Calculated properties

Formula & System & Method & Remark & Result \\
\hline
thermal ALD of HfSi on Si-terminated HfSi(210) (axes b < c < a) from HfCp2Cl2, then SiH2I2 & doses: 10 Pa for 2 s then 100 Pa for 10 s, with 5 s purges & a mean-field microkinetic model on r2SCAN+rVV10//rev-vdW-DF2 (worse than guessing on published processes) & this model missed its lab check; the model has no sink for the precursor's carbon, so any that stays limits growth; no growth of HfSi, with solid SiC favoured; that may be false, as this functional puts deposition too far uphill & net Hf growth per cycle (100 °C) 0.00 atoms/nm²; net Si growth per cycle (100 °C) 0.00 atoms/nm²; net Hf growth per cycle (200 °C) 0.00 atoms/nm²; net Si growth per cycle (200 °C) 0.00 atoms/nm²; net Hf growth per cycle (300 °C) 0.00 atoms/nm²; net Si growth per cycle (300 °C) 0.00 atoms/nm² \\
thermal ALD of HfN on Hf/N-terminated HfN(100) from HfCpCl3, then H2, then NH3 & doses: 10 Pa for 2 s then 100 Pa for 10 s then 100 Pa for 10 s, with 5 s purges & a mean-field microkinetic model on RPBE//rev-vdW-DF2 (worse than guessing on published processes) & this model missed its lab check; the model lacks some of a nitride's states, so a lack of growth may be false; growth from the precursor alone may be false; the model has no sink for the precursor's carbon, so any that stays limits growth; no growth of HfN, with solid C favoured; that may be false, as this functional puts deposition too far uphill & net Hf growth per cycle (300 °C) 0.00 atoms/nm²; net N growth per cycle (300 °C) 0.00 atoms/nm² \\